First-principles data

r2SCAN+rVV10 gives LiI·H2O (Pmma, no. 51) a hole mass (along a) of 0.61 m_e, a hole mass (along c) of 0.73 m_e and a hole mass (along b) of 3.1 m_e. DFT (r2SCAN) predicts that the potassium lithium cadmium sulfide KLiCdS2 (P3m1, no. 156) has a hole mass (in the ab plane) of 1.2 m_e and a hole mass (along c) of 4.7 m_e. r2SCAN+rVV10 predicts that C13H11Br2NO (P-1, no. 2) has a hole mass (at 2° from [011]) of 4.4 m_e, a hole mass (at 16° from [11−1]) of 5.7 m_e and a hole mass (at 19° from [1−11]) of 8.1 m_e. DFT (r2SCAN) predicts that the potassium palladium fluoride K2PdF4 (C2/m, no. 12) has a hole mass (along c) of 25 m_e and a hole mass (along b) of 35 m_e. DFT (r2SCAN) predicts that BiMnS2Cl (Pnma, no. 62) has a hole mass (along a) of 2.7 m_e, a hole mass (along c) of 3.5 m_e and a hole mass (along b) of 3.8 m_e. r2SCAN+rVV10 predicts that Cs2RhVS4 (Fddd) has a hole mass (along a) of 0.74 m_e, a hole mass (along c) of 6.7 m_e and a hole mass (along b) of 39 m_e. r2SCAN+U gives NaPb2VF8 (P-1) a hole mass (along b) of 19 m_e. r2SCAN+rVV10 gives Ca2PbGeCl8 (P2/m, no. 10) a hole mass (at 18° from the normal to the ab plane) of 0.84 m_e, a hole mass (at 18° from a) of 2.6 m_e and a hole mass (along b) of 37 m_e. r2SCAN+rVV10 gives C10H6CoN6NaO8 (P-1) a hole mass (at 8° from [1−11]) of 7.0 m_e and a hole mass (at 20° from [011]) of 27 m_e. r2SCAN+rVV10 gives K4HCl2F (P2/m, no. 10) a hole mass (along b) of 2.7 m_e and a hole mass (at 15° from c) of 26 m_e. DFT (r2SCAN) gives Ac2IF5 (Immm, no. 71) a hole mass (along a) of 0.47 m_e and a hole mass (along c) of 35 m_e. r2SCAN+U predicts that Bi6VO8(PO4)2 (C2) has a hole mass (along b) of 4.5 m_e and a hole mass (along c) of 14 m_e. DFT (r2SCAN) predicts that the tin tungsten oxide SnWO4 (P2_1/c, no. 14) has a hole mass (at 26° from the normal to the bc plane) of 0.89 m_e, a hole mass (at 6° from [10−1]) of 2.6 m_e and a hole mass (along b) of 7.9 m_e. DFT (r2SCAN) predicts that Sn6TaOF15 (Cc, no. 9) has a hole mass (along c) of 2.0 m_e, a hole mass (along a) of 8.9 m_e and a hole mass (along b) of 20 m_e. r2SCAN+rVV10 gives the potassium gallium iodide KGaI4 (P2_1/c, no. 14) a hole mass (at 2° from [101]) of 1.0 m_e, a hole mass (at 24° from a) of 2.6 m_e and a hole mass (along b) of 2.8 m_e. DFT (r2SCAN) gives Ag2CdGeS4 (Pna21) a hole mass (along a) of 1.1 m_e, a hole mass (along b) of 1.6 m_e and a hole mass (along c) of 2.0 m_e. r2SCAN+rVV10 gives CsRbEu2Bi2 intermetallic (P4mm, no. 99) a hole mass (in the ab plane) of 34 m_e. DFT (r2SCAN) predicts that Li4Ca(BO3)2 (Pnnm, no. 58) has a hole mass (along b) of 7.2 m_e, a hole mass (along a) of 18 m_e and a hole mass (along c) of 41 m_e. r2SCAN+rVV10 gives the potassium promethium erbium telluride K2PmErTe4 (P2/m, no. 10) a hole mass (along a) of 0.37 m_e, a hole mass (along b) of 0.37 m_e and a hole mass (normal to the ab plane) of 2.1 m_e. r2SCAN+rVV10 predicts that BaHCl3 (P2_1/c, no. 14) has a hole mass (at 20° from c) of 3.8 m_e, a hole mass (at 20° from the normal to the bc plane) of 6.9 m_e and a hole mass (along b) of 11 m_e. r2SCAN+rVV10 gives cotunnite-type SnCl2 (Pnma) a hole mass (along c) of 1.3 m_e, a hole mass (along a) of 1.5 m_e and a hole mass (along b) of 2.6 m_e. r2SCAN+U+rVV10 predicts that the rubidium silver manganese chloride RbAg2MnCl8 (P-1, no. 2) has a hole mass (along [10−1]) of 1.3 m_e and a hole mass (at 5° from the normal to the ac plane) of 47 m_e. r2SCAN+rVV10 predicts that the magnesium zinc selenide MgZnSe2 (Pnma, no. 62) has a hole mass (along b) of 0.35 m_e, a hole mass (along a) of 2.0 m_e and a hole mass (along c) of 7.2 m_e. DFT (r2SCAN) predicts that the lanthanum bismuth oxide LaBiO3 (P2_1/m, no. 11) has a hole mass (at 17° from a) of 2.5 m_e, a hole mass (at 17° from the normal to the ab plane) of 3.0 m_e and a hole mass (along b) of 7.8 m_e.